Calculated properties

formula; space group; case; functional; remark; density of states at the Fermi level (per atom of the conductor) [states/(eV atom)]
TaN; P-6m2, no. 187; freestanding (0001) thin film (t = 1.3 nm), 9 atomic layers, both faces Ta-terminated, with 6.7 O atoms/nm² adsorbed in an ordered layer on the top face; PBEsol + non-self-consistent spin-orbit coupling on rescaled r2SCAN geometries; a slightly lower magnetic state may exist; 0.289